| Compound | Symmetry | Case | Theory | Defect formation enthalpy ΔHf [eV] |
|---|---|---|---|---|
| orthorhombic InCu₂Ca | Pmma | point defect V_In⁰, 32-atom cell, from the pure elements | DFT-PBEsol | 1.6 |
| MgSc4C2S | P-6m2 | neutral Sc vacancy (6-fold site), 32-atom cell, from the pure elements | DFT-r2SCAN | 5.2 |